Computed values

We ran DFT-r2SCAN on MgHgZn2S4 (I-42m, No. 121) and found that its B_0 is 68 GPa.
When TlBi2O6 (P42/mnm, No. 136) is calculated with DFT-HSE06, the heat of formation is -0.70 eV/atom.
We ran r2SCAN+U on CrVO3 (R3c, No. 161) (remark: the magnetic order is undecided) and found that its net magnetization is 0.00 Bohr magnetons per atom.
When ordered PrTe0.75Se0.25 (R-3m, No. 166) is calculated with r2SCAN+rVV10 (remark: 4f moments left out), the net magnetization is 0.00 Bohr magnetons per atom.